Within DFT (r2SCAN), BaMg2BiSb in Pnma is found to have a D_calc of 5.25 g/cm³, an E_hull (compound itself excluded from the hull) of 38 meV per atom and a cohesive energy of 2.90 eV/atom.

CHf2Pb MAX phase was studied in DFT (r2SCAN), where its D_calc equals 13.34 g/cm³, its E_hull (compound itself excluded from the hull) equals -41 meV per atom, its cohesive energy equals 6.56 eV/atom and its DOS at E_F equals 0.36 per eV per atom.

O4Zr3 in P-4m2 was studied in DFT (r2SCAN), where its D_calc equals 6.81 g/cm³, its E_hull (compound itself excluded from the hull) equals 67 meV per atom, its cohesive energy equals 7.24 eV/atom and its DOS at E_F equals 0.16 per eV per atom.

TlSbSe2 in P-1 was studied in r2SCAN+rVV10, where its D_calc equals 6.85 g/cm³, its E_hull (compound itself excluded from the hull) equals -22 meV per atom and its cohesive energy equals 3.01 eV/atom.

Within DFT (r2SCAN), AlCa3Pd3 in Cmcm is found to have a D_calc of 4.96 g/cm³, a cohesive energy of 3.90 eV/atom and a DOS at E_F of 0.448 per eV per atom.

Within DFT (r2SCAN), B3BeCaRe4 in P2 is found to have a D_calc of 11.67 g/cm³, a cohesive energy of 6.32 eV/atom and a DOS at E_F of 0.322 per eV per atom.

CoNi3P8 in R-3 was studied in DFT (r2SCAN), where its D_calc equals 5.00 g/cm³, its E_hull (compound itself excluded from the hull) equals 56 meV per atom, its cohesive energy equals 4.23 eV/atom and its DOS at E_F equals 0.29 per eV per atom.

Within DFT (r2SCAN), BaCaCu4O8 in Cmmm is found to have a D_calc of 4.68 g/cm³, an E_hull (compound itself excluded from the hull) of 54 meV per atom and a cohesive energy of 4.45 eV/atom.

As2Ga2Te5 in P-3m1 was studied in rev-vdW-DF2, where its D_calc equals 5.81 g/cm³ and its E_hull (compound itself excluded from the hull) equals 27 meV per atom.

Within DFT (r2SCAN), Mg7N2Sc3 in P-3m1 is found to have a D_calc of 2.41 g/cm³, a cohesive energy of 3.53 eV/atom and a DOS at E_F of 0.415 per eV per atom.

LaNpO4 in P4/mmm was studied in r2SCAN+U, where its D_calc equals 8.85 g/cm³ and its E_hull (compound itself excluded from the hull) equals 74 meV per atom.

InK5Se4 in P21/m was studied in r2SCAN+rVV10, where its D_calc equals 3.14 g/cm³, its E_hull (compound itself excluded from the hull) equals 28 meV per atom and its cohesive energy equals 3.06 eV/atom.

Within DFT (r2SCAN), BaO12W6 in R-3 is found to have a D_calc of 9.92 g/cm³, an E_hull (compound itself excluded from the hull) of 0 meV per atom and a cohesive energy of 6.65 eV/atom.

F4Fe in C2/c was studied in r2SCAN+U, where its D_calc equals 3.52 g/cm³ and its E_hull (compound itself excluded from the hull) equals 30 meV per atom.

CoNiO2 in P21/m was studied in DFT (r2SCAN), where its D_calc equals 6.47 g/cm³, its E_hull (compound itself excluded from the hull) equals 102 meV per atom and its cohesive energy equals 4.85 eV/atom.

Within DFT (r2SCAN), Bi2O9W2 in Pbcn is found to have a D_calc of 8.73 g/cm³, an E_hull (compound itself excluded from the hull) of -4 meV per atom and a cohesive energy of 5.54 eV/atom.